AlSb (+1.6% [110] uniaxial strain) was studied in DFT-PBE, where its lowest Γ-point phonon frequency excluding acoustic modes (imaginary reported as negative) equals 300.1 cm-1.